DFT results

F⁻-mediated splitting of Ge(SiH3)(OH)F-SiH3 (SiGe model cluster) at its Ge–Si bond under aqueous conditions, 3 extra explicit H2O, [etchant] = 1 M, associative pathway / PBE0-D3(BJ)/SMD//B3LYP-D4 (remark: this method missed its lab check; no saddle was found, so a constrained structure stands in for it) / Gibbs free energy of the first transition state (Ge-F bond formation) relative to the separated reactants at 25 °C 39.4 kJ mol⁻¹
H3PO4-mediated Si–N bond breaking with H3O⁺ participation in the Si(NH2)(OH)2-N(SiH3)2 cluster model of SiN_x in aqueous media, with 3 extra water molecules treated explicitly, 1 mol L⁻¹ preassembled etchant, via an associative pathway / ωB97M-V/C-PCM//B3LYP-D4 (remark: this method missed its lab check; probably overstates the barrier, as another protonated group would leave first; ωB97M-V's Si-N barriers are far below those from measured etch rates) / ΔG‡(25 °C, largest rise from reactants or any earlier minimum) 56.7 kJ mol⁻¹ / per-bond log10 TST rate (rate in s⁻¹) for 1 M preassociated etchant at T = 25 °C 2.9
BN (F-43m), O on N's site next to interstitial H, charge 0, C3v symmetry, local vibrational mode: the highest of 2, mainly a stretch of B-H / PBEsol at r²SCAN's lattice / harmonic frequency ω 2925 cm⁻¹
Si dangling bond with one back bond each to Ge, O and Si near the SiO2/Si0.5Ge0.5(001) interface (Si0.5Ge0.5 strained to Si), 0.7 Å into the Si0.5Ge0.5 from interface 2, total charge 0, reaction: Si-H + HF → Si-F + H2 / HISS (remark: one path at one site in one model; the products have a lower arrangement; not checked against measurements) / E_final − [E(isolated neutral passivated site) + E(HF, gas)] -0.17 eV
Zn2SnO4 (P4122), Ba on Sn's site / HSE06 (remark: the host's gap may be too narrow) / E(+/-) - E_VBM 1.31 eV / E_CBM - E(+/-) 2.00 eV / E(-/2-) - E_VBM 1.70 eV / E_CBM - E(-/2-) 1.61 eV
product-side complex on the gas-phase ligand-exchange pathway from SiH3N(CH3)2 + BBr3 to SiH2BrN(CH3)2 + BHBr2, in the singlet electronic state / ωB97M-V//ωB97X-D3(BJ) (remark: not checked against measurements) / ΔH(298 K) relative to separated reactants -153.8 kJ mol⁻¹
amorphous SiOCN with 11% H (modelled as Si40O40N18C10H14), reaction Si-O + HCl → Si-Cl + H-O of one molecule with one Si-O bond, at one 1.6 Å bond picked as typical, with the attacked Si bonded to 4 O, and the leaving O to 2 Si at an angle of 142° to the bond, with the molecule beside it, before it reacts / r²SCAN+rVV10 (remark: the glass is a bond-switching model) / net Bader charge of the silicon atom under attack 3.25 e / atoms-in-molecules (AIM) net charge of the leaving oxygen -1.62 e / Bader charge on the Cl atom of the molecule -0.39 e / Bader charge of the transferred hydrogen 0.38 e
surface reaction CHCHCC_ads → C2H2_ads + C2_ads at the Co/Si-terminated (110) surface of CoSi2 / r²SCAN+rVV10//rev-vdW-DF2 (remark: not checked against measurements) / ΔE of reaction with adsorbates at infinite separation -0.05 eV
rutile GeO2 (#136), Mo_i / DD-RSH-CAM (remark: a lower state may be missing; less sure for a partly filled d or f shell; the host's gap may be too wide; this method missed its lab check) / E(5+/4+) - E_VBM 1.87 eV / E_CBM - E(5+/4+) 3.33 eV / E(4+/2+) - E_VBM 2.98 eV / E_CBM - E(4+/2+) 2.21 eV
ZB GaAs, Ta_Ga, charge +1, spin 1/2, about D2d symmetry, nucleus: Ga with 4 As at 2.45 Å, 8.02 Å from the atom with the most spin, mean of 8 alike / DD-PBE0 on HSE06 geometries / net unpaired spin inside the atomic Voronoi polyhedron 0.001 electrons
hexagonal La2O3 (P-3m1), N on O's site next to Zr on La's site, charge +3, spin 1/2, on the O site with 4 La at a mean 2.39 Å, about C1 symmetry, nucleus: La with 6 O at 2.33 to 2.74 Å and 1 N at 2.57 Å, 2.57 Å from the atom with the most spin / r²SCAN on HSE06 geometries / net unpaired spin inside the atomic Voronoi polyhedron -0.004 electrons
Si on the Al site at the coincidence interface between IrAl(110) and Ta-terminated TaN(0001) in the WC structure, Γ = 1/1.14 atoms/nm², 9:16 interface supercell, twisted by 5.9°, TaN lattice strained -0.4% and -4.2% / RPBE (remark: not checked against measurements; an idealized interface, with no sites tried inside the TaN) / min E_seg vs. substitutional solute in bulk IrAl (E_seg < 0: segregation favored) -0.92 eV
elementary step CCCC(C)O* → CCCCC* + O* on the Al/Cu-terminated θ-CuAl2(101) surface / harmonic transition-state theory on rev-vdW-DF2 (remark: this method missed its lab check on barriers; the surface itself rearranges) / log10 k_f(200 °C) in s⁻¹ 4.5 / log10 k_f(300 °C) in s⁻¹ 6.1 / log10 k_f(400 °C) in s⁻¹ 7.2 / common logarithm of the rate constant of the back reaction in s⁻¹ per site, at 300 °C and unit coverages -3.1
bilayer of H-MoSeTe (Se-Mo-Te from the bottom) midway between AbA BaB and AbA CbC stacking, stacking order: bottom → top, anions: uppercase / optB86b-vdW (remark: not checked against measurements) / dipole potential step (upper vacuum relative to lower vacuum) 1273.2 mV
gaseous NbCl5(thf), name: pentachloro(tetrahydrofuran)niobium / ωB97M-V//ωB97X-D3(BJ) / Cl 3p contribution to the orbital from which the electron is removed in vertical ionisation 100 % / RMS radius of the orbital vacated by vertical ionization 2.4 angstrom
amorphous In-Ga-O with In:Ga = 1:2, In atom (bonded to 5 O; 3.95 Å from the defect) at an O vacancy (charge +2; the missing O was bonded to 2 In and 2 Ga; nearest metals In at 2.0 Å, Ga at 2.3 Å, Ga at 2.4 Å, In at 2.5 Å and In at 3.5 Å) / r2SCAN (remark: such values missed their lab check, which had only other elements; a learned potential made the glass) / ¹¹⁵In NMR quadrupolar coupling parameter C_Q 255 MHz / asymmetry η_Q of the quadrupole coupling tensor 0.38